Relaxed structures from a DFT study of interstitial H near the interface of Al2O3 on Al0.25Ga0.75N(0001)

They can include metastable forms and reference structures, such as a clean host or a free molecule. Learned potentials proposed many of the starting structures, and made any amorphous part.

A periodic cell (Al71Ga56H5N75O79, charge +1), relaxed in r2SCAN:
286
Lattice="11.4785 0 0 -0.4415 11.47 0 -0.3357 -0.4538 23.5157" pbc="T T T"
N 3.486 0.891 0.014
N 5.57 3.182 0.045
N 8.714 2.402 0.148
N 2.525 4.002 0.116
N 10.937 4.797 0.1
N 7.835 5.497 0.067
N 0.795 10.1 0.056
N 0.349 1.688 0.193
N 4.706 6.293 0.198
N 6.914 8.596 0.185
N 3.943 9.336 0.247
N 6.529 0.169 0.313
N 1.727 7.087 0.278
N 10.028 7.846 0.322
N 9.107 10.925 0.328
Al 5.168 1.463 0.721
Ga 2.175 2.182 0.71
Ga 10.465 3.01 0.735
Ga 7.34 3.721 0.679
Ga 2.56 10.63 0.745
Ga 4.315 4.468 0.758
Ga 1.207 5.249 0.775
Ga 9.561 6 0.795
Ga 6.533 6.766 0.77
Al 3.488 7.582 0.821
Ga 0.338 8.366 0.82
Al 5.66 9.843 0.849
Ga 10.947 11.346 0.795
Al 8.276 0.724 0.872
Ga 8.657 9.097 0.891
N 5.163 1.397 2.672
N 2.142 2.172 2.696
N 10.505 2.971 2.698
N 7.387 3.728 2.687
N 4.3 4.498 2.73
N 1.223 5.309 2.74
N 6.514 6.802 2.734
N 3.391 7.57 2.716
N 5.654 9.898 2.742
N 2.545 10.674 2.717
N 10.94 11.376 2.746
N 8.233 0.684 2.755
N 9.601 6.014 2.759
N 0.369 8.325 2.776
N 8.715 9.093 2.814
Al 1.655 7.07 3.249
Al 6.496 0.19 3.332
Al 3.437 0.938 3.327
Ga 0.355 1.702 3.343
Ga 8.723 2.476 3.344
Ga 5.627 3.197 3.313
Ga 2.532 3.974 3.325
Ga 7.82 5.5 3.347
Ga 4.748 6.29 3.335
Ga 3.866 9.375 3.328
Ga 10.936 4.745 3.36
Ga 10.051 7.805 3.357
Ga 6.942 8.583 3.395
Ga 0.803 10.128 3.374
Ga 9.155 10.895 3.382
H 2.468 6.214 4.967
N 6.521 0.187 5.235
N 3.4 0.9 5.249
N 1.769 6.938 5.206
N 0.309 1.716 5.31
N 8.769 2.468 5.308
N 5.632 3.22 5.277
N 2.522 3.989 5.298
N 10.89 4.684 5.332
N 7.802 5.541 5.307
N 4.782 6.326 5.31
N 10.048 7.821 5.322
N 3.854 9.418 5.29
N 0.839 10.106 5.332
N 9.174 10.831 5.341
N 6.989 8.559 5.352
Ga 8.283 0.676 5.924
Ga 5.174 1.433 5.902
Ga 2.096 2.181 5.945
Al 10.479 2.931 5.948
Ga 7.407 3.728 5.917
Ga 4.317 4.503 5.902
Ga 9.584 6.012 5.925
Al 6.533 6.802 5.907
Al 8.729 9.083 5.926
Ga 5.655 9.888 5.916
Al 2.559 10.644 5.928
Ga 11.383 -0.081 5.959
Ga 1.127 5.129 6.032
Ga 3.534 7.669 5.977
Ga 0.277 8.388 5.968
N 4.266 4.495 7.837
N 6.533 6.804 7.794
N 8.762 9.087 7.82
N 2.572 10.604 7.825
N -0.051 -0.062 7.914
N 8.289 0.697 7.882
N 5.161 1.442 7.852
N 2.058 2.225 7.921
N 10.496 2.895 7.859
N 7.439 3.694 7.87
N 9.617 6.003 7.864
N 3.44 7.629 7.889
N 0.361 8.297 7.873
N 5.59 9.873 7.862
N 1.24 5.212 7.953
Ga 5.63 3.23 8.447
Ga 4.77 6.29 8.432
Ga 6.967 8.614 8.447
Ga 6.505 0.192 8.51
Ga 3.399 0.922 8.519
Al 0.331 1.681 8.55
Al 8.746 2.439 8.47
Al 2.579 3.956 8.5
Ga 10.883 4.704 8.539
Ga 7.835 5.516 8.476
Ga 1.688 7.043 8.522
Ga 10.052 7.779 8.518
Al 3.865 9.391 8.495
Ga 0.818 10.096 8.547
Ga 9.197 10.876 8.504
N 4.77 6.276 10.342
N 8.779 2.46 10.352
N 5.605 3.268 10.379
N 2.656 3.975 10.399
N 7.814 5.532 10.42
N 6.942 8.693 10.377
N 3.86 9.414 10.38
N 9.218 10.877 10.445
N 6.462 0.203 10.467
N 3.368 0.887 10.485
N 0.305 1.676 10.495
N 10.875 4.689 10.494
N 1.697 7.025 10.481
N 10.068 7.753 10.455
N 0.854 10.037 10.501
Ga 7.408 3.709 10.926
Ga 1.238 5.195 10.904
Ga 5.125 1.512 11.041
Al 4.387 4.558 10.998
Ga 6.507 6.86 10.971
Ga 3.5 7.596 10.988
Ga 8.75 9.103 11.01
Al 5.602 9.906 11.003
Ga 8.283 0.677 11.073
Ga 2.084 2.223 11.081
Al 10.458 2.919 11.061
Al 2.555 10.597 11.124
Ga -0.06 -0.19 11.193
Ga 9.539 6.005 11.19
Ga 0.343 8.252 11.158
H 8.32 0.666 12.605
O 1.174 4.993 12.728
O 6.604 7.341 12.732
O 5.343 9.903 12.739
O 7.34 3.358 12.755
O 4.753 4.767 12.751
O 3.876 7.474 12.786
O 9.075 8.952 12.826
O 4.731 2.028 12.852
O 10.408 2.972 12.88
O 2.594 10.782 12.913
O 1.868 2.425 12.993
O 9.006 6.102 13.012
O 0.24 7.871 13.049
O -0.24 10.722 12.989
Al 5.694 3.388 13.633
Al 8.162 7.642 13.569
Al 0.511 3.57 13.682
Al 5.327 8.288 13.708
Al 8.762 2.847 13.76
Al 3.994 6.026 13.813
Al 0.843 6.373 13.796
Al 4.171 10.732 13.84
Al 3.316 2.173 13.995
Al 10.578 9.188 13.961
Al 1.142 11.158 14.194
O 8.689 1.275 14.624
O -0.358 5.339 14.596
O 2.411 6.17 14.662
O 5.546 0.403 14.82
O 4.143 3.553 14.841
Al 9.339 5.697 14.804
O 6.97 8.559 14.761
O 5.108 6.77 14.924
O 4.245 9.302 14.871
O 3.097 0.692 14.999
O 9.612 7.596 14.987
O 0.438 0.801 15.063
O 6.689 2.913 15.089
O 9.032 3.946 15.063
O 0.749 9.646 15.121
O 9.475 10.191 15.122
Al 10.166 0.445 15.266
Al 7.046 1.086 15.443
O 0.872 3.353 15.411
O 7.53 5.851 15.522
Al 8.002 9.547 15.854
Al 6.515 7.231 16.019
Al 7.499 4.139 16.186
Al -0.109 4.742 16.338
Al 4.512 0.759 16.359
Al 2.357 6.359 16.43
O 7.267 11.014 16.42
Al 0.554 1.93 16.558
Al 4.347 3.873 16.585
Al 4.033 9.034 16.562
O 2.518 8.107 16.742
O 10.31 1.285 16.787
O 9.751 5.69 16.82
Al 0.992 9.118 16.776
O 0.736 6.155 16.873
Al 9.654 7.473 16.91
O 6.148 1.347 17.043
O 7.992 8.167 16.985
O 3.812 2.276 17.125
O 5.928 4.433 17.225
O 5.313 7.949 17.227
O 3.265 5.12 17.299
O 10.808 8.783 17.301
O 3.951 10.666 17.301
O -0.207 3.415 17.557
O 8.484 3.707 17.673
Al 7.157 0.298 17.942
O 1.514 1.331 17.998
Al 9.606 2.389 17.957
O 1.568 9.814 18.365
Al 9.075 5.251 18.56
O 8.481 1.115 18.661
Al 3.258 2.237 18.803
O 9.724 7.116 18.866
Al 5.064 7.584 18.947
Al 5.884 4.549 19.045
Al 10.273 9.215 18.972
Al 1.517 -0.079 19.102
O 5.896 10.711 19.094
O 2.101 3.595 19.218
Al 2.919 5.226 19.244
O 8.677 10.024 19.212
Al 4.081 10.576 19.216
O -0.636 10.927 19.182
Al 0.275 3.361 19.338
O 4.643 5.922 19.314
O 3.74 8.735 19.271
O 1.68 6.567 19.358
O 3.396 0.533 19.474
O 10.553 2.064 19.486
O 4.783 3.193 19.523
O 10.635 4.841 19.514
Al 1.942 8.371 19.523
Al 9.842 0.394 19.566
O 7.519 5.13 19.573
Al -0.184 6.579 19.695
Al 7.102 9.606 19.722
O 6.493 8.011 19.808
O 0.114 8.437 19.954
O 1.576 -0.338 21.021
O 6.696 1.981 21.222
O 0.537 3.519 21.223
O 3.029 5.045 21.176
O 3.98 10.537 21.194
O 9.286 0.528 21.294
O 2.04 8.589 21.347
O 3.4 2.207 21.432
Al 5.214 2.851 21.401
O 5.783 4.672 21.423
Al 3.178 0.382 21.54
O 8.915 3.764 21.467
Al 7.577 5.046 21.502
O 10.815 6.295 21.462
O 7.222 9.677 21.497
O 8.008 6.84 21.606
O 4.815 7.559 21.599
O 10.011 9.198 21.622
Al 0.464 9.522 21.615
Al 2.23 3.555 21.743
Al 10.577 4.466 21.686
Al 6.615 7.992 21.748
Al 8.318 2.035 21.761
Al 4.46 5.812 21.839
Al 3.665 8.926 21.892
Al 9.617 7.46 22.006
Al 8.736 10.395 22.021
H 0.008 1.211 22.686
H 6.22 -0.299 22.802
H 1.356 6.656 22.771

A periodic cell (Al71Ga56H5N75O79, charge -1), relaxed in r2SCAN:
286
Lattice="11.4785 0 0 -0.4415 11.47 0 -0.3357 -0.4538 23.5157" pbc="T T T"
N 5.582 3.173 0.025
N 0.795 10.09 0.037
N 2.528 4.007 0.129
N 10.959 4.795 0.133
N 7.844 5.486 0.055
N 0.359 1.675 0.211
N 8.729 2.392 0.156
N 4.727 6.274 0.164
N 1.735 7.084 0.245
N 6.906 8.592 0.183
N 3.944 9.327 0.232
N 6.536 0.156 0.324
N 10.011 7.837 0.293
N 9.118 10.917 0.335
Al 5.176 1.454 0.727
Ga 2.183 2.183 0.734
Ga 7.352 3.714 0.691
Ga 2.563 10.631 0.741
Ga 10.484 3.002 0.768
Ga 4.327 4.462 0.766
Ga 1.231 5.279 0.842
Ga 9.567 5.998 0.813
Ga 6.539 6.757 0.777
Al 3.499 7.557 0.81
Ga 0.331 8.342 0.816
Ga 10.967 11.325 0.837
Al 8.285 0.711 0.893
Ga 8.655 9.088 0.903
Al 5.644 9.828 0.885
N 5.179 1.397 2.67
N 2.152 2.195 2.706
N 10.525 2.971 2.717
N 7.4 3.717 2.688
N 4.326 4.472 2.723
N 6.538 6.787 2.732
N 3.465 7.494 2.658
N 0.291 8.28 2.716
N 2.557 10.736 2.661
N 8.24 0.676 2.769
N 1.254 5.363 2.787
N 9.601 5.995 2.763
N 8.694 9.09 2.818
N 5.622 9.882 2.765
N 10.97 11.347 2.773
Al 6.492 0.165 3.343
Al 3.442 0.948 3.324
Ga 5.642 3.184 3.322
Ga 2.54 4.01 3.346
Ga 4.766 6.267 3.336
Ga 0.373 1.679 3.358
Ga 8.742 2.469 3.356
Ga 10.974 4.764 3.382
Ga 7.833 5.492 3.36
Al 1.717 7.201 3.418
Ga 10.037 7.798 3.367
Ga 6.92 8.584 3.406
Ga 3.752 9.323 3.383
Ga 0.882 10.025 3.424
Ga 9.178 10.882 3.395
H 2.12 8.809 4.022
N 6.527 0.184 5.249
N 3.407 0.89 5.252
N 0.311 1.727 5.322
N 8.785 2.476 5.319
N 5.646 3.211 5.286
N 2.547 3.967 5.306
N 10.924 4.701 5.348
N 7.812 5.541 5.318
N 4.797 6.313 5.309
N 1.656 6.993 5.337
N 10.039 7.837 5.331
N 6.999 8.557 5.364
N 3.891 9.401 5.362
N 0.798 10.154 5.397
N 9.165 10.839 5.355
Ga 8.285 0.681 5.923
Ga 5.175 1.423 5.9
Ga 2.102 2.183 5.94
Al 10.505 2.959 5.947
Ga 7.416 3.731 5.917
Ga 4.32 4.509 5.887
Ga 9.611 6.027 5.917
Al 6.53 6.806 5.907
Ga 3.426 7.589 5.92
Ga 0.358 8.329 5.941
Al 8.741 9.082 5.928
Ga 5.657 9.872 5.931
Al 2.553 10.622 5.931
Ga 11.378 -0.073 5.972
Ga 1.221 5.235 5.964
N 4.274 4.494 7.837
N 6.538 6.806 7.802
N 8.76 9.096 7.833
N 2.572 10.607 7.841
N -0.063 -0.045 7.941
N 8.289 0.708 7.892
N 5.164 1.444 7.859
N 2.063 2.223 7.93
N 10.5 2.904 7.866
N 7.443 3.698 7.877
N 9.622 6.011 7.868
N 3.44 7.62 7.885
N 0.35 8.314 7.901
N 5.603 9.879 7.889
N 1.253 5.212 7.952
Ga 5.632 3.234 8.437
Ga 4.762 6.297 8.414
Ga 6.972 8.615 8.445
Ga 6.509 0.194 8.508
Ga 3.4 0.919 8.512
Al 0.334 1.691 8.545
Al 8.754 2.447 8.465
Al 2.578 3.963 8.482
Ga 10.909 4.717 8.508
Ga 7.845 5.522 8.465
Ga 1.683 7.048 8.502
Ga 10.063 7.792 8.508
Al 3.866 9.378 8.47
Ga 0.809 10.097 8.533
Ga 9.195 10.884 8.504
N 4.774 6.277 10.339
N 8.782 2.465 10.353
N 5.609 3.269 10.38
N 2.662 3.976 10.397
N 7.817 5.534 10.42
N 6.945 8.693 10.385
N 3.861 9.414 10.375
N 6.467 0.207 10.477
N 3.374 0.889 10.49
N 0.308 1.684 10.501
N 10.878 4.695 10.487
N 1.698 7.027 10.488
N 10.066 7.757 10.46
N 0.855 10.045 10.508
N 9.215 10.882 10.456
Ga 7.41 3.714 10.916
Ga 1.241 5.198 10.885
Ga 5.129 1.514 11.032
Al 10.463 2.929 11.047
Al 4.389 4.561 10.985
Ga 6.508 6.861 10.96
Ga 3.5 7.596 10.972
Ga 8.752 9.104 11.003
Al 5.601 9.905 10.99
Ga 8.285 0.684 11.07
Ga 2.091 2.228 11.066
Ga 0.346 8.256 11.141
Al 2.558 10.597 11.113
Ga -0.056 -0.184 11.182
Ga 9.545 6.007 11.174
H 8.323 0.7 12.604
O 4.748 4.763 12.749
O 1.171 4.988 12.72
O 6.603 7.33 12.732
O 5.347 9.899 12.734
O 7.343 3.367 12.755
O 3.878 7.475 12.78
O 9.07 8.957 12.828
O 4.741 2.026 12.857
O 10.414 2.972 12.876
O 2.598 10.783 12.915
O 1.877 2.422 12.991
O 9.009 6.103 13.011
O -0.243 10.725 12.991
O 0.238 7.876 13.051
Al 5.697 3.391 13.626
Al 8.162 7.64 13.558
Al 8.768 2.846 13.746
Al 0.523 3.561 13.667
Al 5.327 8.283 13.697
Al 3.992 6.027 13.802
Al 0.84 6.371 13.78
Al 4.177 10.726 13.832
Al 10.578 9.19 13.946
Al 3.324 2.173 13.991
Al 1.145 11.16 14.184
O 8.69 1.28 14.628
O -0.358 5.348 14.595
O 2.408 6.171 14.653
O 5.548 0.396 14.819
O 4.147 3.551 14.843
Al 9.339 5.699 14.797
O 6.968 8.556 14.756
O 5.105 6.765 14.92
O 4.249 9.299 14.87
O 3.097 0.7 15.003
O 0.439 0.806 15.05
O 9.606 7.597 14.988
O 6.684 2.911 15.09
O 9.031 3.947 15.053
O 0.755 9.656 15.122
O 9.478 10.19 15.119
Al 10.17 0.443 15.256
Al 7.046 1.086 15.44
O 0.873 3.354 15.399
O 7.526 5.846 15.523
Al 8.005 9.541 15.846
Al 6.513 7.229 16.013
Al 7.501 4.134 16.184
Al -0.108 4.738 16.329
Al 4.511 0.758 16.358
Al 2.358 6.355 16.421
O 7.268 11.009 16.412
Al 0.559 1.925 16.549
Al 4.357 3.871 16.588
Al 4.032 9.03 16.562
O 2.514 8.104 16.73
O 10.314 1.272 16.78
O 9.751 5.691 16.811
Al 0.991 9.122 16.773
O 0.742 6.142 16.876
Al 9.652 7.474 16.907
O 6.153 1.34 17.041
O 7.989 8.164 16.978
O 3.819 2.275 17.13
O 5.937 4.425 17.235
O 5.313 7.944 17.22
O 3.276 5.125 17.287
O 10.808 8.783 17.296
O 3.955 10.664 17.295
O -0.205 3.401 17.54
O 8.495 3.698 17.66
Al 7.166 0.292 17.937
Al 9.618 2.382 17.949
O 1.512 1.312 17.976
O 1.57 9.812 18.358
Al 9.083 5.246 18.55
O 8.49 1.113 18.652
Al 3.279 2.242 18.817
O 9.723 7.126 18.857
Al 5.068 7.583 18.946
Al 10.269 9.204 18.978
Al 1.519 -0.081 19.097
Al 5.895 4.544 19.067
O 5.9 10.713 19.091
O 2.102 3.594 19.185
Al 2.923 5.221 19.239
O 3.742 8.734 19.245
O 8.672 10.025 19.186
Al 4.083 10.575 19.217
O -0.635 10.919 19.18
Al 0.277 3.373 19.332
O 4.649 5.919 19.304
O 1.689 6.564 19.351
O 3.4 0.532 19.461
O 10.565 2.061 19.478
O 4.792 3.184 19.521
O 10.653 4.851 19.459
Al 1.945 8.369 19.518
Al 9.847 0.391 19.565
O 7.54 5.12 19.566
Al -0.182 6.572 19.685
Al 7.106 9.609 19.725
O 6.498 8.016 19.796
O 0.12 8.425 19.942
O 1.58 -0.338 21.007
O 6.721 1.994 21.21
O 0.547 3.54 21.212
O 3.039 5.034 21.159
O 3.98 10.534 21.177
O 9.293 0.521 21.289
O 2.048 8.597 21.328
O 3.395 2.213 21.412
Al 5.228 2.843 21.426
O 5.797 4.668 21.387
O 10.8 6.278 21.444
Al 3.177 0.384 21.549
O 8.944 3.762 21.47
Al 7.593 5.04 21.514
O 7.232 9.677 21.494
O 7.997 6.838 21.587
O 4.815 7.558 21.572
O 10.005 9.192 21.591
Al 0.469 9.521 21.621
Al 10.596 4.461 21.748
Al 8.336 2.033 21.778
Al 2.234 3.562 21.77
Al 4.472 5.806 21.824
Al 6.613 7.994 21.76
Al 3.668 8.925 21.898
Al 9.607 7.454 21.993
Al 8.745 10.392 22.037
H 0.015 1.188 22.706
H 1.36 6.632 22.74
H 6.231 -0.327 22.815
N 3.159 0.444 23.509

A periodic cell (Al71Ga56H5N75O79, charge -1), relaxed in r2SCAN:
286
Lattice="11.4785 0 0 -0.4415 11.47 0 -0.3357 -0.4538 23.5157" pbc="T T T"
N 3.489 0.9 0.017
N 5.585 3.17 -0.001
N 8.719 2.396 0.145
N 2.524 4.003 0.102
N 10.925 4.79 0.091
N 7.831 5.5 0.065
N 0.805 10.086 0.071
N 0.359 1.682 0.21
N 4.706 6.296 0.178
N 1.736 7.082 0.248
N 6.921 8.592 0.192
N 3.958 9.357 0.228
N 6.542 0.169 0.314
N 10.049 7.843 0.339
N 9.117 10.92 0.339
Al 5.176 1.461 0.726
Ga 7.347 3.721 0.689
Ga 4.327 4.461 0.741
Ga 2.182 2.2 0.754
Ga 10.472 3.004 0.752
Ga 1.199 5.256 0.778
Ga 9.56 5.999 0.818
Ga 6.516 6.761 0.807
Al 3.487 7.599 0.815
Ga 2.568 10.634 0.767
Ga 10.964 11.336 0.824
Al 8.286 0.72 0.888
Ga 0.374 8.337 0.888
Ga 8.669 9.086 0.917
Al 5.668 9.843 0.863
N 5.175 1.384 2.669
N 2.157 2.207 2.72
N 10.502 2.953 2.704
N 7.405 3.721 2.686
N 4.361 4.441 2.661
N 1.145 5.281 2.69
N 3.412 7.662 2.661
N 5.673 9.904 2.748
N 2.545 10.698 2.725
N 8.241 0.681 2.765
N 9.578 6.015 2.769
N 6.471 6.789 2.757
N 0.43 8.269 2.824
N 8.725 9.081 2.83
N 10.954 11.366 2.763
Al 6.504 0.184 3.343
Al 3.434 0.96 3.34
Ga 5.644 3.186 3.308
Ga 3.87 9.394 3.335
Ga 0.38 1.708 3.355
Ga 8.733 2.472 3.358
Ga 2.563 4.093 3.371
Ga 10.918 4.741 3.365
Ga 7.795 5.512 3.362
Ga 4.62 6.265 3.39
Al 1.792 6.942 3.423
Ga 10.091 7.798 3.388
Ga 6.937 8.562 3.408
Ga 0.817 10.09 3.402
Ga 9.165 10.886 3.396
H 2.983 5.804 4.018
N 6.518 0.184 5.248
N 3.405 0.894 5.263
N 0.304 1.723 5.321
N 8.78 2.48 5.322
N 5.64 3.221 5.279
N 2.531 3.942 5.348
N 10.927 4.708 5.34
N 7.815 5.547 5.324
N 1.625 7.074 5.344
N 10.023 7.845 5.345
N 3.836 9.389 5.301
N 4.834 6.334 5.374
N 6.99 8.572 5.367
N 0.82 10.138 5.355
N 9.168 10.844 5.354
Ga 8.282 0.685 5.926
Ga 5.171 1.438 5.901
Al 10.504 2.964 5.947
Ga 7.409 3.74 5.916
Ga 4.31 4.523 5.892
Ga 9.611 6.028 5.918
Al 6.548 6.817 5.929
Ga 3.424 7.576 5.924
Al 8.729 9.092 5.932
Ga 5.626 9.869 5.913
Al 2.55 10.631 5.926
Ga 11.385 -0.075 5.959
Ga 2.091 2.179 5.957
Ga 1.229 5.262 5.954
Ga 0.329 8.346 5.956
N 4.273 4.499 7.847
N 6.548 6.817 7.823
N 8.752 9.105 7.835
N 2.567 10.61 7.834
N -0.06 -0.044 7.928
N 8.285 0.711 7.892
N 5.16 1.451 7.86
N 2.056 2.222 7.946
N 10.498 2.909 7.866
N 7.44 3.704 7.879
N 1.25 5.229 7.946
N 9.622 6.017 7.871
N 3.433 7.631 7.889
N 0.338 8.33 7.915
N 5.584 9.88 7.871
Ga 5.628 3.241 8.441
Ga 4.763 6.305 8.411
Ga 6.964 8.627 8.448
Ga 6.501 0.197 8.501
Ga 3.397 0.923 8.515
Al 0.329 1.692 8.548
Al 8.749 2.454 8.464
Al 2.573 3.971 8.478
Ga 10.909 4.724 8.508
Ga 7.847 5.526 8.473
Ga 1.676 7.061 8.505
Ga 10.053 7.799 8.514
Al 3.856 9.383 8.477
Ga 0.807 10.105 8.543
Ga 9.195 10.89 8.502
N 4.77 6.284 10.339
N 8.778 2.47 10.354
N 5.606 3.274 10.384
N 2.656 3.983 10.397
N 7.815 5.538 10.428
N 6.939 8.705 10.387
N 3.856 9.422 10.379
N 6.461 0.21 10.47
N 3.37 0.893 10.493
N 0.302 1.686 10.504
N 10.876 4.7 10.487
N 1.693 7.035 10.491
N 10.059 7.763 10.466
N 0.852 10.054 10.515
N 9.215 10.888 10.454
Ga 7.406 3.718 10.921
Ga 1.237 5.205 10.888
Ga 5.125 1.519 11.033
Al 10.459 2.935 11.049
Al 4.385 4.568 10.985
Ga 6.505 6.869 10.959
Ga 3.496 7.601 10.974
Ga 8.747 9.113 11.007
Al 5.597 9.913 10.995
Ga 8.28 0.688 11.066
Ga 2.086 2.234 11.065
Ga 0.34 8.262 11.145
Al 2.555 10.604 11.121
Ga -0.061 -0.178 11.189
Ga 9.542 6.011 11.179
H 8.31 0.696 12.602
O 1.166 4.994 12.723
O 6.601 7.339 12.732
O 5.345 9.906 12.738
O 7.339 3.371 12.759
O 4.742 4.768 12.751
O 3.876 7.482 12.783
O 9.066 8.965 12.832
O 4.737 2.029 12.859
O 10.409 2.978 12.878
O 2.595 10.789 12.921
O 1.873 2.428 12.992
O 9.006 6.108 13.016
O -0.246 10.73 12.997
O 0.234 7.881 13.055
Al 5.692 3.395 13.629
Al 8.159 7.645 13.56
Al 0.518 3.566 13.669
Al 5.325 8.288 13.699
Al 8.764 2.852 13.751
Al 3.989 6.034 13.804
Al 0.836 6.377 13.784
Al 4.175 10.731 13.837
Al 3.32 2.177 13.993
Al 10.575 9.195 13.951
Al 1.142 11.165 14.191
O 8.684 1.283 14.626
O -0.363 5.353 14.598
O 2.405 6.176 14.655
O 5.542 0.403 14.824
O 4.143 3.553 14.847
Al 9.335 5.704 14.802
O 6.966 8.56 14.76
O 5.103 6.771 14.923
O 4.247 9.303 14.872
O 3.091 0.706 15.009
O 9.603 7.603 14.992
O 0.434 0.811 15.054
O 6.68 2.916 15.094
O 9.027 3.951 15.059
O 0.754 9.661 15.128
O 9.476 10.196 15.124
Al 10.165 0.45 15.257
Al 7.041 1.09 15.443
O 0.867 3.359 15.402
O 7.523 5.851 15.528
Al 8.003 9.545 15.85
Al 6.51 7.233 16.017
Al 7.496 4.139 16.189
Al -0.112 4.744 16.331
Al 4.506 0.764 16.363
Al 2.355 6.36 16.424
O 7.264 11.012 16.414
Al 0.553 1.931 16.552
Al 4.352 3.874 16.592
Al 4.032 9.034 16.564
O 2.515 8.108 16.734
O 10.305 1.286 16.778
O 9.747 5.694 16.816
Al 0.992 9.125 16.778
O 0.738 6.15 16.876
Al 9.652 7.478 16.913
O 6.149 1.344 17.046
O 7.988 8.169 16.983
O 3.815 2.279 17.137
O 5.932 4.431 17.237
O 5.312 7.95 17.226
O 3.269 5.127 17.289
O 10.808 8.788 17.3
O 3.953 10.667 17.298
O -0.209 3.412 17.546
O 8.488 3.705 17.669
Al 7.161 0.293 17.94
O 1.499 1.319 17.981
Al 9.609 2.387 17.954
O 1.569 9.814 18.364
Al 9.076 5.254 18.558
O 8.487 1.11 18.653
Al 3.286 2.248 18.828
O 9.726 7.126 18.858
Al 5.07 7.59 18.952
Al 10.275 9.211 18.981
Al 1.521 -0.075 19.101
Al 5.891 4.555 19.068
O 5.9 10.708 19.093
O 2.103 3.597 19.193
Al 2.921 5.228 19.242
O 8.677 10.024 19.2
Al 4.081 10.581 19.219
O -0.634 10.925 19.184
Al 0.277 3.369 19.331
O 4.645 5.927 19.302
O 3.742 8.739 19.258
O 1.684 6.569 19.354
O 3.392 0.532 19.454
O 10.558 2.064 19.479
O 4.792 3.193 19.525
O 10.642 4.849 19.483
Al 1.943 8.373 19.526
Al 9.846 0.393 19.568
O 7.53 5.141 19.569
Al -0.185 6.579 19.694
Al 7.109 9.607 19.73
O 6.505 8.012 19.803
O 0.118 8.431 19.952
O 1.579 -0.34 21.021
O 6.713 1.981 21.189
O 0.54 3.534 21.204
O 3.039 5.039 21.158
O 3.979 10.547 21.178
O 9.29 0.522 21.291
O 2.051 8.598 21.339
O 3.393 2.206 21.404
Al 5.231 2.842 21.428
O 5.792 4.678 21.396
O 8.918 3.763 21.453
Al 7.585 5.052 21.522
O 10.809 6.286 21.451
O 7.234 9.678 21.5
Al 3.172 0.385 21.565
O 8.022 6.847 21.608
O 4.822 7.566 21.58
O 10.018 9.197 21.62
Al 0.474 9.52 21.643
Al 10.576 4.46 21.707
Al 8.323 2.033 21.767
Al 2.231 3.558 21.75
Al 4.465 5.816 21.838
Al 6.625 7.992 21.769
Al 3.675 8.937 21.893
Al 9.632 7.459 22.033
Al 8.746 10.394 22.04
H 0.029 1.203 22.704
H 1.349 6.659 22.745
H 6.237 -0.3 22.804
